Simulation summary

Crystal; Case; Theory; Remark; Arrhenius E_a of the reaction from the adsorbed state at 250 °C [eV]; Base-10 logarithm of the unimolecular rate constant from the adsorbed state in s⁻¹ at 250 °C; log10 k_r (reverse reaction, k_r in s⁻¹) at 250 °C; log10 γ (γ = reaction probability per collision) at 250 °C
clean Cu(110) surface; "reaction SiMe3(NMe2) → C5H14NSi* + H* (by C-H scission; SiMe3(NMe2) = (dimethylamino)trimethylsilane), in-plane cell area 1.08 nm², pressure of the gas 10 Pa"; transition-state theory on rev-vdW-DF2//r²SCAN+rVV10; this method missed its lab check on sticking probabilities; 0.92; 3.1; 4.5; -6.8